DFT results

an O vacancy near the interface of amorphous HfO2 on monolayer WS2, 5.1 Å into the amorphous HfO2 from interface 2, at a site bonded to 3 Hf
functional: TASK
remark: one site in one model; one charge is only metastable; the defect moves or rebonds away from this site; not converged with the cell's size; a lower structure may be missing; the same calculation in HSE06 missed its lab check
thermodynamic charge transition level ε(+2/+1) relative to the valence band maximum of monolayer WS$_{2}$: 5.47 eV
thermodynamic charge transition level ε(+2/0) relative to the valence band maximum of monolayer WS$_{2}$: 3.95 eV